Computed values

With HSE06, we obtain for an O vacancy with added 2 H near the interface of amorphous Al2O3 on ZnO(11-20) (ZnO side of interface 1, d = 0.5 Å) (remark: one site in one model; the passivant doesn't stay bonded at the defect; a nearby site is lower; a lower state of another sort isn't counted; this method missed its lab check) a trap energy E_T − E_V for the +4/+2 transition, with respect to the ZnO valence band of 1.29 eV.